First-principles data

reduced-density amorphous InGaZnO4 (ρ = 5.53 g cm⁻³), Ga atom (bonded to 4 O; 3.55 Å from the defect) at an O vacancy (charge 0; the missing O was bonded to 2 In and 2 Zn; nearest metals In at 1.6 Å, In at 1.9 Å, Zn at 2.4 Å, Zn at 3.1 Å and Ga at 3.6 Å) | LAK on r2SCAN geometries (remark: such values missed their lab check; a learned potential made the glass) | ⁷¹Ga quadrupole coupling constant (C_Q) -17.7 MHz
amorphous Ga2O3, Ga atom (with a share of the trapped electrons; neighbours O at 1.89, 1.98, 2.03 and 2.04 Å; nearest metal Ga at 2.45 Å; 1.5 Å from the defect) at an O vacancy (charge 0; the missing O was bonded to 3 Ga; nearest metals Ga at 1.4 Å, Ga at 1.5 Å, Ga at 2.3 Å, Ga at 3.2 Å and Ga at 3.6 Å) | r²SCAN (remark: such values missed their lab check; a learned potential made the glass) | ⁷¹Ga quadrupole coupling constant (C_Q) -23.6 MHz | asymmetry ηQ of the quadrupole coupling tensor 0.79
non-crystalline In-Ga oxide of metal composition In:Ga = 1:2, Ga atom (bonded to 4 O; 3.84 Å from the defect) at an O vacancy holding one H (charge -1; as H on metal; the missing O was bonded to 4 In; nearest metals In at 2.0 Å, In at 2.1 Å, In at 2.2 Å, In at 2.8 Å and Ga at 3.3 Å) | LAK on r2SCAN geometries (remark: such values missed their lab check; a learned potential made the glass; metals trap two of the electrons, and in HSE06 such forms are almost never as stable as charge +1) | ⁷¹Ga quadrupole coupling constant (C_Q) 18.3 MHz
non-crystalline In-Ga oxide of metal composition In:Ga = 2:1, Ga atom (bonded to 5 O; 2.06 Å from the defect) at an O vacancy holding one H (charge +1; as H on metal; the missing O was bonded to 1 In and 2 Ga; nearest metals Ga at 2.1 Å, Ga at 2.5 Å, In at 3.1 Å, Ga at 3.2 Å and Ga at 3.6 Å) | LAK on r2SCAN geometries (remark: such values missed their lab check; a learned potential made the glass; the sign means little, as η is near 1) | ⁷¹Ga quadrupole coupling constant (C_Q) -9.7 MHz